Simulation summary

At the HSE06 hybrid DFT level, F on O's site in amorphous In-Ga-Zn oxide (In:Ga:Zn = 3:1:1) (mean over 4 sites with 2 In + 1 Zn around the defect's anion, Fermi level at the conduction band minimum, against ½F2 and ½O2) (remark: a learned potential made the glass; not checked against measurements; some sites trap no further electrons) shows a formation energy (charge +1) of -1.31 eV.
At the r2SCAN+rVV10 level, the reaction H* + H* → H2(g) (recombinative desorption) at neighbouring atoms of two dimers in one row (Si-H and Si-H) on H-covered Si(001)-2×1, calculated in a cell of four dimers (lateral cell area of 1.18 nm²) shows a zero-point correction to the activation barrier of -0.10 eV and a zero-point correction to the reaction energy (to the separated products) of -0.16 eV.
According to r2SCAN ΔSCF, the V_O–N_O complex in α-Al2O3 (R-3c, No. 167) (charge +1, atom: O with 4 Al at 1.88 to 2.05 Å, 2.5 Å from the defect) (remark: such values missed their lab check) has a core-level O 1s binding-energy shift (relative to the perfect crystal) of 0.61 eV, an initial-state part of the O 1s shift (relative to the perfect crystal) of 0.82 eV and a final-state (screening) part of the O 1s shift (relative to the perfect crystal) of -0.21 eV.
According to r2SCAN meta-GGA, a Ga atom (bonded to 5 O; to 4 O without the defect; 3.59 Å from the defect) at an O vacancy holding one H (charge -1; as H on metal; the missing O was bonded to 2 In and 1 Ga; nearest metals In at 2.0 Å, In at 2.0 Å, In at 3.4 Å, In at 3.4 Å and In at 3.5 Å) in amorphous In-Ga oxide (In:Ga = 3:1) (remark: such values missed their lab check; a learned potential made the glass; metals trap two of the electrons, and in HSE06 such forms are almost never as stable as charge +1) has a quadrupole coupling C_Q of ⁷¹Ga of -5.4 MHz and a field-gradient asymmetry η of 0.60.
According to r2SCAN+rVV10, polar orthorhombic (Pca21) Hf0.5Zr0.5O2 with Be on 6.25% of the cation sites and compensating vacancies on 3.12% of the O sites (unstressed, one Hf15Zr15Be2O62 SQS, uniform polarization inversion, SA-type oxygen displacement across the cation planes, Pbcm structure on the path) has a mean travel of the anions relative to the cations of 0.751 Å and an effective charge of an anion over its travel of -1.97 e.
According to HISS + transition-state theory with a kT/h prefactor, trivalent Si center back-bonded to two Si atoms and one O atom near the interface of Si(001)/SiO2/Hf0.5Zr0.5O2 (0.6 Å into the Si from interface 1, the upper (001) face of Si against SiO2, total charge 0, reaction: Si• + H2 → Si-H + H) (remark: one path at one site in one model; the released atom ends up bonded, not free; the same calculation in HSE06 missed its lab check) has a log10 of the zero-point-corrected forward rate per second (at 125 °C) of 1.5, a log10 of the zero-point-corrected forward rate per second (at 400 °C) of 6.4, a log10 of the zero-point-corrected reverse rate per second (at 125 °C) of 3.9 and a log10 of the zero-point-corrected reverse rate per second (at 400 °C) of 7.8.
At the r2SCAN meta-GGA level, an O atom (bonded to 2 In and 2 Zn at 1.97 to 2.19 Å) in amorphous InGaZnO4 (defect-free, quenched sample 1) (remark: such values missed their lab check; a learned potential made the glass) shows a quadrupole coupling C_Q of ¹⁷O of -2.95 MHz and a field-gradient asymmetry η of 0.10.
At the PBE0-D3(BJ) level, the gas-phase reaction NiCl2 → NiCl + Cl shows a bond dissociation enthalpy at 298 K of 375.1 kJ/mol and a reaction entropy at 298 K and 1 bar of 123 J/(mol K).
According to PBE0-D3(BJ)//ωB97X-D3(BJ), the gas-phase reaction Hf(CH3O)3Cp + B(OH)(OSiH3)2 → Hf(OB(OSiH3)2)(CH3O)3 + CpH (second reactant: a molecular model of boron's hydroxyl; surface modeled: silica) (remark: not checked against measurements) has a reaction enthalpy at 298 K of 0.9 kJ/mol.
At the HSE06 on r2SCAN geometries level, an O atom (bonded to 1 Ga and 2 Zn; 4.00 Å from the defect) at an O vacancy holding one H (charge +1; as H on metal; the missing O was bonded to 4 Zn; nearest metals Zn at 1.8 Å, Zn at 2.0 Å, Zn at 2.5 Å, Zn at 3.0 Å and Ga at 3.0 Å) in amorphous oxide of Ga and Zn in the atomic ratio 1:2 (remark: such values missed their lab check; a learned potential made the glass) shows a quadrupole coupling C_Q of ¹⁷O of 5.24 MHz.
According to rev-vdW-DF2, splitting of chemisorbed SiBrI2 into adsorbed SiBrI and an iodine adatom on Si-terminated WSi2(112) with the tetragonal structure has a Si-I distance in the transition state (breaking bond) of 2.74 Å, a magnitude of the transition state's imaginary frequency (rigid slab) of 11 cm-1, a net Bader charge on the adsorbate in the transition state of -0.36 e and a zero-point correction to the forward barrier of 0.00 eV.
At the HSE06-D3(BJ)//r2SCAN+rVV10 level, the reaction aniline → NHPh* + H* (by N-H scission, opening one of the surface's Si-O bonds) on a-SiO2 (4.1 Si-CH3/nm²) (slab cell with a surface area of 1.45 nm²) (remark: not checked against measurements; may include the release of crowding strain; one patch of a glass that a learned potential made; the slab may have a lower form) shows a reaction energy (from the separated reactants to the adsorbed products) of -0.54 eV.
At the r2SCAN on r2SCAN+rVV10 geometries level, a nonpolar o-phase (Pbcn) Hf0.5Zr0.5O2 (011) film with 5 layers of metal ions and vacuum on both sides (bare slab with cations ordered in alternating Hf and Zr planes, Miller indices for a 4.9 × 5.7 × 5.2 Å cell) (remark: not checked against measurements; it may have no barrier to the lower form; only metastable) shows a surface energy (mean of both faces) of 1.81 J/m2, an energy relative to the bulk monoclinic (P21/c) phase of 968.9 meV per cation and a magnitude of the difference between its faces' vacuum levels of 0.29 eV.
According to r2SCAN meta-GGA, Nb in hcp Ru at the symmetric tilt grain boundary with boundary plane (10-11) and rotation axis [1-210] (0.66 nm² per solute atom) (remark: only its sign was checked against measurements) has a Rice-Wang change in the work of separation per solute atom (negative if embrittling) (solute left where the cleavage finds it) of 0.20 eV and a change in the work of separation per area (solute left where the cleavage finds it) of 0.05 J/m².
At the B3LYP-D4/C-PCM level, the second transition state in the aqueous cleavage of the Si-C bond of SiF3-CH3 (a cluster model of a low-k organosilicate) by OH⁻ (1 further explicit water, etchant at 1 mol/L, associative path; at this point: Si-O forms, Si-C breaks and H transfer) shows a Si-C distance (bond to the leaving group) of 2.189 Å, a magnitude of the imaginary frequency of 1451 cm-1, a Si-O distance (forming bond) of 1.912 Å and an angle between the forming bond and the bond to the leaving group of 78 degrees.
At the RPBE//rev-vdW-DF2 level, the surface reaction BO(ads) → B(ads) + O(ads) on Mo(321) shows an activation barrier from the adsorbed reactant of 0.82 eV.
According to r2SCAN+rVV10//rev-vdW-DF2, Rh(acac)2* + H* → Rh(acac)* + Hacac* on Rh(211) (Hacac: acetylacetone (enol), acac: acetylacetonate) (remark: this method puts whole depositions too far uphill; the slab's lower magnetic state isn't used) has a reaction energy (each species adsorbed separately) of -0.07 eV.
At the ωB97X-D3(BJ) level, gaseous GeMeF3 (name: trifluoro(methyl)germane) shows a Ge-C distance of 1.910 Å, a Ge-F distance (center to ligand) of 1.718 Å, a C-Ge-F angle of 113 degrees, a smallest F-Ge-F angle of 105 degrees and a largest F-Ge-F angle of 106 degrees.
At the RPBE on r2SCAN geometries level, the midpoint of the slip by 1/2[1-11] on (110) in a random bcc Mo0.75Ta0.25 alloy (without segregation) (remark: not checked against measurements) shows a generalized stacking fault energy of 1462 mJ/m².
At the PBEsol on r2SCAN+rVV10 geometries level, rutile-structured TiO2 with Ti-site co-substitution of 1 Be and 2 Sb per 8-f.u. supercell (energetically most favorable arrangement found, stress-free (P1), referred to the ideal rutile cell with a ≤ b) (remark: not checked against measurements; the rutile cell is partly reconstructed) shows a mean Born effective charge of Ti along a of 5.17 e, a mean Born effective charge of Ti along b of 5.35 e, a mean Born effective charge of Ti along c of 6.31 e, a mean Born effective charge of O along a of -2.45 e, a mean Born effective charge of O along b of -2.52 e and a mean Born effective charge of O along c of -2.74 e.
According to PBE0-D3(BJ)//ωB97X-D3(BJ), electron-impact dissociative attachment of ReO2Cl2 gas forming ReO2Cl and Cl⁻ (remark: not checked against measurements) has a thermochemical threshold energy at 0 K of -0.17 eV.
According to transition-state theory on optB88-vdW//r2SCAN+rVV10, the reaction RuO4 → RuO4* (in which the surface's Si-N bond parts) at a full inhibitor layer of hexafluoroacetylacetone (enol) (bound by Hhfac + NH2* → C5HO2F6* + NH3; 1.7 per nm²), less one molecule per cell, on a-Si3N4 surface bearing 4.3 NH2 groups and 4.3 NH groups per nm² (at a gas pressure of 10 Pa, in a 1.16 nm² simulation cell) (remark: not checked against measurements; a structure isn't fully relaxed; from a constrained structure, not a true saddle; its edge-sharing tetrahedra may be unusually reactive; one patch of a glass that a learned potential made; the final products' energy is unknown; the slab has a lower form; with estimated vibrations) has a log10 of the net rate per site in s⁻¹, ignoring competing reactions (150 °C) of -31.1, a log10 of the net rate per site in s⁻¹, ignoring competing reactions (250 °C) of -25.0 and a log10 of the net rate per site in s⁻¹, ignoring competing reactions (350 °C) of -20.8.
According to HSE06 hybrid DFT, tetragonal lanthanum ruthenium silicide (LaRuSi) (P4/nmm, No. 129) (r2SCAN-optimized geometry) has a product ρλ of resistivity and mean free path (constant mean free path, along a) of 18.2 ×10⁻¹⁶ Ω m², a product ρλ of resistivity and mean free path (constant mean free path, along c) of 12.4 ×10⁻¹⁶ Ω m² and a product ρλ of resistivity and mean free path (constant mean free path, from the conductivity's mean over directions) of 15.8 ×10⁻¹⁶ Ω m².
According to scalar-relativistic ωB97M-V, a single gas-phase pair of neutral Be and Pd atoms (zero of energy at infinitely separated atoms, lowest electronic state obtained) (remark: not checked against measurements) has an interaction energy (1.5 Å apart) of 0.075 eV and an interaction energy (1.6 Å apart) of -0.989 eV.
At the HSE06 (relaxed in HSE06) level, H_i in a-Ga-Zn-O (Ga:Zn = 1:5) (sample #3, 150 atoms) (remark: a learned potential made the glass; not checked against measurements; the RPA puts such levels lower in energy) shows a transition level below conduction band (+1/-1, between each charge's most stable site, counting only the hydride at -1) of -0.53 eV and a transition level below conduction band (+1/-1, between each charge's most stable site) of -0.41 eV.
At the ωB97M-V//ωB97X-D3(BJ) level, the gas-phase ion-pair formation e⁻ + SiMe2Br2 → SiMeBr2⁺ + CH3⁻ + e⁻ (remark: not checked against measurements) shows a thermochemical threshold energy at 0 K of 10.96 eV.
At the HSE06 hybrid DFT level, the point defect Al_Si in zinc-blende SiC (ground-state configuration in each charge state) (remark: not checked against measurements) shows a change in formation energy at a hydrostatic volume change of -1.5% (charge 0) of 81 meV, a change in formation energy at a hydrostatic volume change of +1.5% (charge 0) of -81 meV, a change in formation energy at -2% biaxial strain in the (001) plane in the most favourable orientation (charge 0) of 65 meV, a change in formation energy at +2% biaxial strain in the (001) plane in the most favourable orientation (charge 0) of -198 meV, a change in formation energy at -1% strain under uniaxial stress along [110] in the most favourable orientation (charge 0) of -1 meV and a change in formation energy at +1% strain under uniaxial stress along [110] in the most favourable orientation (charge 0) of -60 meV.
At the r2SCAN meta-GGA level, an O atom (bonded to 2 In and 1 Zn; to 2 In and 2 Zn without the defect; 2.16 Å from the defect) at an O vacancy (charge +2; the missing O was bonded to 3 In; nearest metals In at 1.9 Å, In at 2.1 Å, In at 2.6 Å, Zn at 2.9 Å and Zn at 3.3 Å) in amorphous oxide of In and Zn in the atomic ratio 1:1 (remark: such values missed their lab check; a learned potential made the glass) shows a quadrupole coupling C_Q of ¹⁷O of 5.62 MHz and a field-gradient asymmetry η of 0.23.
According to rev-vdW-DF2, the CH4 adsorbate on the Co/Si-terminated CoSi(100) facet has a longest C-H bond length within the adsorbate of 1.12 Å.
At the r2SCAN+rVV10 level, ZrO2:Ce (6.25 cat%) in the monoclinic P21/c phase (Zr30Ce2O64 SQS supercell, one configuration, matched to the polar phase's (111) plane at +1% biaxial strain, own lowest-energy orientation) shows a mean Bader charge of Ce of 2.40 e, a mean Bader charge of Zr of 2.68 e and a mean Bader charge of O of -1.33 e.
According to HSE06 on r2SCAN+rVV10 geometries, lanthanum-doped Al0.83Sc0.17N, rocksalt phase, doping level 2.08% of cation sites (stress-free, Al39Sc8LaN48 SQS supercell, one configuration) (remark: this method missed its lab check) has a theoretical band gap (counting any defect levels) of 2.72 eV.
According to PBE0-D3(BJ)//ωB97X-D3(BJ), the gas-phase dissociative electron attachment e⁻ + GeMe2F → GeMe2 + F⁻ (remark: not checked against measurements; a structure keeps a stray imaginary mode) has a thermochemical threshold energy at 0 K of 1.13 eV.